SnO (Pmn2$_1$, No. 31), sheet, 2 layers by r²SCAN+rVV10 => valence band maximum below the vacuum level 5.5 eV [experimental value: SnO (P4/nmm): ionisation energy 4.65 eV (film, p-type, measured in air, photoelectron spectroscopy in air)]
AlGa$_2$NP$_2$ (Imm2, No. 44) by PET-OMat-S (machine-learned potential) => K$_0$ 97 GPa
MnZnPCl (R3m) by LDA (remark: not the ground state; doubtful: it includes the strain energy of another functional's geometry) => heat of formation -0.1 eV atom⁻¹
breithauptite (NiSb) (P63/mmc), (10-10) surface, 10.3 Å film by r²SCAN => workfunction 4.6 eV